| Formula | System | Theory | Remark | Result |
|---|---|---|---|---|
| Br adsorbed on clean Ru(10-10), coverage 8.7 nm⁻² | 0.92 nm² slab cell | r²SCAN+rVV10 | r2SCAN+rVV10's magnetism here may be an artefact | Q_Bader (mean) of added Br bound to 3 Ru -0.35 e; d_Br-Ru (avg.), added Br bound to 3 Ru 2.616 Å |
| HBr-treated amorphous Al2O3 (bare before treatment, 2.7 HBr/nm² adsorbed) | 1.11 nm² slab cell | r²SCAN+rVV10 | a rebuilt layer, which a real surface needn't reach; one patch of a glass that a learned potential made | Q_Bader (mean) of added H bound to 1 O 0.63 e; d_H-O (avg.), added H bound to 1 O 0.987 Å |
| initially bare Ir(100), after adsorbing 10.2 Cl per nm² | 1.18 nm² cell | r²SCAN+rVV10 | - | Q_Bader (mean) of added Cl bound to 2 Ir -0.32 e; d_Cl-Ir (avg.), added Cl bound to 2 Ir 2.378 Å |
| OH-covered m-ZrO2(001) with 7.5 nm⁻² bridge-bonded OH, after one-for-one Br-for-OH exchange of 1.9 OH nm⁻² | 1.07 nm² slab cell | r²SCAN+rVV10 | - | Q_Bader (mean) of added Br bound to 2 Zr -0.66 e; d_Br-Zr (avg.), added Br bound to 2 Zr 2.899 Å |
| initially bare hexagonal La2O3(0001), after adsorbing 1.7 HBr per nm² | 1.20 nm² cell | r²SCAN+rVV10 | - | Q_Bader (mean) of added Br bound to 3 La -0.75 e; d_Br-La (avg.), added Br bound to 3 La 3.199 Å |
| Ge(111) surface with each top-layer Ge bonded to one H, after 0.8 O/nm² are adsorbed | 1.25 nm² slab cell | r²SCAN+rVV10 | - | mean Bader charge of added O bonded to 1 Ge and 1 H -1.19 e; mean r_O–Ge for added O bound to 1 Ge and 1 H 1.804 Å; avg. O–H bond length, added O coordinated by 1 Ge and 1 H atoms 0.963 Å |
| Br-covered Si(111) at 3.9 Br atoms/nm², starting from the clean (2×2) reconstruction with adatoms and rest atoms | 1.53 nm² slab cell | r²SCAN+rVV10 | - | Q_Bader (mean) of added Br bound to 1 Si -0.68 e; d_Br-Si (avg.), added Br bound to 1 Si 2.239 Å |
| initially clean ZrN(100) after adsorption of 19.1 Cl atoms per nm² | 0.84 nm² slab cell | r²SCAN+rVV10 | a rebuilt layer, which a real surface needn't reach; its electronic state is in doubt; the slab may be too thin | Bader charge averaged over added chlorine atoms that each bind 4 Zr and sit over 0.6 Å below one or more of those -0.77 e; mean chlorine–zirconium bond length for added chlorine that is 4-fold coordinated by zirconium and sits over 0.6 Å below at least one of those atoms 2.851 Å |
| pristine rutile GeO2(110) after adsorption of 0.9 HCl/nm² | 1.07 nm² slab cell | r²SCAN+rVV10 | sensitive to the slab's thickness | Q_Bader (mean) of added H bound to 1 O 0.63 e; d_H-O (avg.), added H bound to 1 O 0.983 Å |
| fluorinated MgO(111), with 13.1 bridging F per nm², after adsorbing 4.4 HF per nm² | 0.92 nm² cell | r²SCAN+rVV10 | a rebuilt layer, which a real surface needn't reach | Bader charge averaged over added fluorine atoms that each bind 4 Mg and sit over 0.6 Å below one or more of those -0.93 e; mean fluorine–magnesium bond length for added fluorine that is 4-fold coordinated by magnesium and sits over 0.6 Å below at least one of those atoms 2.069 Å |
| HCl-covered 4H-SiC(11-20) (7.5 HCl per nm², starting from the bare surface) | 1.07 nm² slab cell | r²SCAN+rVV10 | - | Q_Bader (mean) of added H bound to 1 C 0.09 e; d_H-C (avg.), added H bound to 1 C 1.094 Å |
| diamond(111), with one H on each top C atom, after adsorbing 2.3 HF per nm² | 0.88 nm² slab cell | r²SCAN+rVV10 | a rebuilt layer, which a real surface needn't reach | Q_Bader (mean) of added F bound to 1 C -0.66 e; d_F-C (avg.), added F bound to 1 C 1.497 Å |
| Br-substituted GaN(0001) (1.0 NH2 replaced per nm², top Ga initially 75% NH2-capped and 25% NH3-capped) | 1.05 nm² slab cell | r²SCAN+rVV10 | the polar slab has an unscreened field | Q_Bader (mean) of added Br bound to 1 Ga -0.62 e; d_Br-Ga (avg.), added Br bound to 1 Ga 2.478 Å |
| GaAs(110) (initially clean) + 2.2 HBr(ads) per nm² | 1.35 nm² slab cell | r²SCAN+rVV10 | - | Q_Bader (mean) of added H bound to 1 As -0.16 e; d_H-As (avg.), added H bound to 1 As 1.505 Å |
| otherwise bare anatase TiO2(001) slab carrying 1.6 adsorbed HBr per nm² | 1.28 nm² slab cell | r²SCAN+rVV10 | a rebuilt layer, which a real surface needn't reach; the starting surface has a lower form | Q_Bader (mean) of added H bound to 1 O 0.62 e; d_H-O (avg.), added H bound to 1 O 0.974 Å |
| rearranged configuration of a-Ta2O5 with surface OH after HCl adsorption at 1.6 molecules/nm² | 1.27 nm² slab cell | r²SCAN+rVV10 | one patch of a glass that a learned potential made; the starting surface has a lower form | Q_Bader (mean) of added H bound to 1 O 0.63 e; d_H-O (avg.), added H bound to 1 O 0.971 Å |
| restructured, hydroxylated tetragonal-phase SrTiO3(001) slab, SrO-terminated, with OH bridging pairs of Sr and lattice OH, with 6.6 HF per square nanometre adsorbed | 1.21 nm² slab cell | r²SCAN+rVV10 | a rebuilt layer, which a real surface needn't reach | Q_Bader (mean) of added F bound to 2 Sr -0.83 e; d_F-Sr (avg.), added F bound to 2 Sr 2.495 Å |